DFT results

Compound  System  Method  Remark  Result
reaction Ru(dmpd)2* → Ru(dmpd)* + dmpd* on Ru(10-11)  dmpd: 2,4-dimethylpentadienyl  RPBE//rev-vdW-DF2  the path may rise further; only an estimate, as no saddle converged  E$_{TS}$ relative to the gas-phase reactant 2.03 eV
the reaction CH3NH2* → CH3* + NH2* on Al-terminated RuAl(100)  -  optB88-vdW//rev-vdW-DF2  the same calculation in rev-vdW-DF2 missed its lab check  E$_{TS}$ relative to the gas-phase reactant 0.59 eV
Mo(110): cyclo[CH$_{2}$CH$_{2}$CH$_{2}$CH$_{2}$CH$_{2}$CH$_{2}$]* → cyclo[CH$_{2}$CH$_{2}$CH$_{2}$CH$_{2}$CH$_{2}$CH]* + H*  -  RPBE//rev-vdW-DF2  -  E$_{TS}$ relative to the gas-phase reactant 1.32 eV
N$_{2}$* dissociation to 2 N* on Si-terminated tetragonal MoSi$_{2}$(112) in the presence of preadsorbed nitrogen (9.7 atoms/nm²)  periodic surface cell of 1.24 square nanometres  rev-vdW-DF2  this method missed its lab check on clean surfaces' barriers; the layer has a lower arrangement that the search missed; the surface itself rearranges; may include a further rebuilding of the surface  E$_{TS}$ relative to the gas-phase reactant 0.70 eV; transition-state energy relative to that on the clean surface, both referenced to the gas phase -0.21 eV
the reaction Ir(MeCp)(chd)* → Ir(cyclo[CH2CHCHCHCHCH])(MeCp)* + H* on Ir(111) precovered with 5.0 O per nm²  1.61 nm² cell, chd: 1,3-cyclohexadiene  RPBE//rev-vdW-DF2  any barrier to entering the layer is left out  E$_{TS}$ relative to the gas-phase reactant 0.36 eV
the reaction Co(EtCp)2* → Co(cyclo[C(CHCH3)CHCHCHCH])(EtCp)* + H* on Al/Co-terminated CoAl(110) precovered with 1.9 CH3CH(CH2)CH3 per nm²  1.6 nm² cell  RPBE//rev-vdW-DF2  the program warned about an electronic state; any barrier to entering the layer is left out  E$_{TS}$ relative to the gas-phase reactant 1.66 eV
reaction Rh(acac)3* → Rh(CH3C(O)CHC(CH2)O)(acac)2* + H* on Rh(111) precovered with 7.6 H per nm²  1.57 nm² cell, acac: acetylacetonate  r2SCAN+rVV10//rev-vdW-DF2  the same calculation in rev-vdW-DF2 missed its lab check on clean surfaces' barriers; any barrier to entering the layer is left out; the slab's lower magnetic state isn't used  E$_{TS}$ relative to the gas-phase reactant -2.51 eV
the reaction Si3H8* → SiH3SiHSiH3* + H* on Si-terminated NiSi2(111)  -  RPBE//rev-vdW-DF2  -  E$_{TS}$ relative to the gas-phase reactant 0.90 eV
Si$_{3}$H$_{8}$* → SiH$_{3}$SiHSiH$_{3}$* + H* on Co/Si-terminated CoSi$_{2}$(110)  -  r2SCAN+rVV10//rev-vdW-DF2  the same calculation in rev-vdW-DF2 missed its lab check; a lower path, on which other bonds change too, may exist; it probably has a faster way to split; only an estimate, as no saddle converged; a reactant or product has no intact minimum  E$_{TS}$ relative to the gas-phase reactant -0.33 eV
reaction SiH3OC(CH3)(CHC(CH3)(O))* → SiH2OC(CH3)(CHC(CH3)(O))* + H* on Sc/Si-terminated ScSi(010) (axes c < a < b)  -  r2SCAN+rVV10//rev-vdW-DF2  the same calculation in rev-vdW-DF2 missed its lab check; it probably has a faster way to split  E$_{TS}$ relative to the gas-phase reactant -3.10 eV
AlH$_{2}$(CH$_{2}$CHCH$_{2}$)* → AlH$_{2}$* + CH$_{2}$CHCH$_{2}$* on Al/Ir-terminated IrAl(110)  -  r2SCAN+rVV10//rev-vdW-DF2  the same calculation in rev-vdW-DF2 missed its lab check; the barrier may be far too high, as the path may not begin at the reactant's lowest pose; an earlier saddle may be higher  E$_{TS}$ relative to the gas-phase reactant -2.73 eV
the reaction Al(CH3)3* → Al(CH3)2* + CH3* on Al/Ni-terminated NiAl(110) precovered with 2.4 acac per nm²  1.64 nm² cell, acac: acetylacetonate  RPBE//rev-vdW-DF2  -  E$_{TS}$ relative to the gas-phase reactant 1.47 eV
SiH$_{3}$N(CH$_{3}$)$_{2}$* → N(CH$_{3}$)$_{2}$* + SiH$_{3}$* over the Si-terminated (011) facet of IrSi (b < a < c)  -  optB88-vdW//rev-vdW-DF2  the same calculation in rev-vdW-DF2 missed its lab check; it probably has a faster way to split; only an estimate, as no saddle converged  E$_{TS}$ relative to the gas-phase reactant -1.15 eV
the reaction Al(C2H5)3* → Al(C2H5)2* + C2H5* on Al-terminated θ-CuAl2(001) precovered with 2.2 acac per nm²  1.83 nm² cell, acac: acetylacetonate  optB88-vdW//rev-vdW-DF2  the same calculation in rev-vdW-DF2 missed its lab check on clean surfaces' barriers; the layer has a lower arrangement that the search missed; the surface itself rearranges; the layer rearranges into a higher form than its reference, and a lower one may exist; only an estimate, as no saddle converged  E$_{TS}$ relative to the gas-phase reactant -0.62 eV
SiCl$_{4}$* → SiCl$_{3}$* + Cl* on Si-terminated HfSi(210) (b < c < a)  -  RPBE//rev-vdW-DF2  the saddle is mainly another motion than the bond's breaking  E$_{TS}$ relative to the gas-phase reactant 0.64 eV
the reaction HCN* → CN* + H* on Si/Ti-terminated C54-TiSi2(131) (axes a < b < c)  -  r2SCAN+rVV10//rev-vdW-DF2  the same calculation in rev-vdW-DF2 missed its lab check  E$_{TS}$ relative to the gas-phase reactant -1.45 eV
I atom transfer from adsorbed SiF$_{3}$I to the Si-terminated (112) surface of tetragonal WSi$_{2}$, leaving SiF$_{3}$*  -  RPBE//rev-vdW-DF2  -  E$_{TS}$ relative to the gas-phase reactant 0.58 eV
the reaction CH3CHCH2* → CH2CHCH2* + H* on Co/Si-terminated CoSi(100) precovered with 15.4 Si per nm²  1.17 nm² cell  rev-vdW-DF2  this method missed its lab check on clean surfaces' barriers; the barrier may be too high, as the path starts above the reactants' lowest state; the surface itself rearranges; the layer rearranges into a higher form than its reference, and a lower one may exist  E$_{TS}$ relative to the gas-phase reactant 0.04 eV; transition-state energy relative to that on the clean surface, both referenced to the gas phase 0.75 eV
reaction Ni(EtCp)2* → Ni(cyclo[C(CHCH3)CHCHCHCH])(EtCp)* + H* on Ni(111)  -  RPBE//rev-vdW-DF2  -  E$_{TS}$ relative to the gas-phase reactant 0.92 eV